formula	symmetry	system	measured	functional	remark	result
TlSb2O4Br	P4/mmm	-	-	GGA-PBEsol	-	lowest optical phonon at the zone centre (negative if imaginary) 52.18 cm⁻¹; mean electronic relative permittivity 7.378; onset of strong absorption (10 per μm) 2.229 eV; reflectance at 589 nm 29.40 %; refractive index at 589 nm 3.358; extinction coefficient at 589 nm 0.176
Ba₄As₂HBr	R3̄m, No. 166	-	-	r²SCAN	-	static dielectric constant 18.2
TaNb₂Mo₃	P4/mmm, No. 123	at the lattice parameters of TaW₂Mo₃	-	r²SCAN	-	resistivity times mean free path, ρλ (along c) 7.221 10⁻¹⁶ Ω m²
Sr₅N₂S₂	C2/m, No. 12	-	-	r²SCAN	-	lattice constant a 13.97 Å; lattice constant b 4.914 Å; lattice constant c 8.068 Å; density 3.884 g/cm³; mean distance to the nearest neighbour 2.651 Å; β of the conventional cell 125.1 °
Ga5P4As	R3m	-	-	r²SCAN	without LO-TO splitting	highest zone-center phonon frequency 386 cm⁻¹
IrRu	Pmma	-	-	HSE	-	calculated band gap 0.00 eV
BaMg₅P₄	P3̄m1, No. 164	-	-	r2SCAN+SOC	-	formation energy -0.95 eV per atom
HfW₃S₆Te₂	P3m1, No. 156	-	-	LDA	doubtful: it includes the strain energy of another functional's geometry	formation energy -0.85 eV per atom
Al₃N₂As	P6₃mc, No. 186	at the lattice parameters of Ga₃N₂As	-	mTASK	-	density of states within about 0.4 eV of the Fermi level 0.056 states/eV per atom
B1 CdS	-	-	CdS (wurtzite, P63mc): electron mobility 340 cm²/(V s), hole mobility 48 cm²/(V s)	PBEsol on HSE06 bands+SOC	doubtful	electron mobility at 300 K (mean over directions) 196.0 cm²/(V s); electron mobility at 300 K (in the strained plane, on average) 196.0 cm²/(V s); electron mobility at 300 K (normal to the strained plane) 196.0 cm²/(V s); hole mobility at 300 K (mean over directions) 26.90 cm²/(V s); hole mobility at 300 K (in the strained plane, on average) 26.90 cm²/(V s); hole mobility at 300 K (normal to the strained plane) 26.90 cm²/(V s)
KRhO2	R-3m	-	-	PBEsol+DMFT	-	calculated band gap 2.06 eV
NiPt₃Si₈	Pm3̄m, No. 221	-	-	LDA	without LO-TO splitting	highest zone-center phonon frequency 415 cm⁻¹
HfTi₂GeC₄	P3m1, No. 156	-	-	EV93	-	mean electron effective mass 0.56 electron masses
FrRb₃Br₄	Cmmm, No. 65	-	-	HSE	-	calculated smallest direct gap 5.191 eV
ScPO₄	P2₁/c, No. 14	-	-	WC	-	hole mass (harmonic mean over directions) 1.145 m_e
YCo₂Ge₂	I4/mmm, No. 139	+3% (001) biaxial strain	-	LDA	-	density of states within about 0.2 eV of the Fermi level 0.922 states/eV per atom; energy relative to the unstrained cell 16.81 meV/atom; mean in-plane stress, positive in tension 5.647 GPa